First-principles data

Hf$_3$TiBr$_{10}$I$_2$ (Cm) by r2SCAN+D3(BJ) → mean distance from Ti to its 7 nearest neighbours 2.768 Å, mean distance from Hf to its 7 nearest neighbours 2.743 Å
Ni2AlO4 (I41/amd), Zn substituting for Al, 1 in 4 by BLYP → density of states within about 0.4 eV of the Fermi level 0.469 states/eV per atom, spin polarisation near the Fermi level 90.18 %, net spin moment of the cell 11.01 μB, largest spin moment on one atom 1.119 μB